DFT results

bare, unpassivated (-111) surface of the monoclinic polymorph of HfO2, surface Hf atom (bonded to 6 O, and to F of the adsorbate; 1.1 Å below the adsorbate-free surface's top heavy atom) beside intact adsorbed CHF3, coverage 0.76 per nm²; PBEsol ΔSCF on r²SCAN+rVV10 geometries (remark: its lab check passed, but had no case like this; less sure for a transition metal in a compound); Hf 4f7/2 core-level shift with respect to the substrate line 0.29 eV